HISS predicts that a Ga vacancy near the interface of Si3N4 on the polar faces of Al0.25Ga0.75N (5.8 Å into the Al0.25Ga0.75N from interface 1, the metal face, (0001), of Al0.25Ga0.75N against Si3N4, at a site bonded to 4 N) (remark: one site in one model; the defect moves or rebonds away from this site; a broken-symmetry spin state; the same calculation in HSE06 missed its lab check) has a U_eff (q = +2) of -0.19 eV and a U_eff (q = +1) of 0.39 eV.
HSE06 hybrid DFT predicts that Si_C near the nitrided SiO2/4H-SiC(11-20) interface (interface 2, 2.1 Å deep in SiC (4H polytype), site with Si coordination number 4) (remark: one site in one model; this method missed its lab check) has a U_eff (q = +1) of 0.28 eV.
HSE06 hybrid DFT predicts that interstitial H near the interface of Al2O3 on Ge(001) (0.3 Å into the Ge from interface 2, the lower (001) face of Ge against Al2O3, bonded to 1 O at charge +1, bonded to 1 O at charge -1) (remark: one site in one model; its rebonding leaves an atom further out short of a bond; the H stays a proton, with its electrons on the stack's own atoms; its depth differs with its charge; this method missed its lab check) has a U_eff (q = 0) of -3.76 eV.
TASK predicts that gallium vacancy near the heterointerface of pseudomorphic Al0.25Ga0.75N grown on GaN(0001) (interface 1 (Ga-polar (0001) GaN vs Al0.25Ga0.75N), 1.6 Å into Al0.25Ga0.75N, 4 N nearest neighbours) (remark: one site in one model; the defect moves or rebonds away from this site; a broken-symmetry spin state; the same calculation in HSE06 missed its lab check) has a U_eff (q = +2) of -0.58 eV and a U_eff (q = +1) of 0.12 eV.